Task: estimate the HSE06 result for the (10-10) surface of Na3InCl6 (P-31c) (ending in half a plane of Na over 2 Cl, from the bulk band edges).
Answer: conduction band minimum below the vacuum level 2.6 eV

Q: What does r2SCAN+U give for rhombohedral FeLaO3 (11-20) (R-3c) (terminated by 2 O, with O beneath, from the bulk band edges)?
A: The conduction band minimum below the vacuum level is 3.2 eV.